Compound; Space group; Case; Theory; N↑ − N↓ summed over all Ca atoms [electrons]; N↑ − N↓ summed over all Ga atoms [electrons]; N↑ − N↓ summed over all Li atoms [electrons]; N↑ − N↓ summed over all O atoms [electrons]
β-Ga2O3; C2/m; Ca on Ga's site next to Li on Ga's site, charge -2, spin 1/2, on the Ga site with 4 O at a mean 1.84 Å and the Ga site with 6 O at a mean 2.00 Å, about C1 symmetry; HSE; 0.00; -0.01; 0.00; 1.01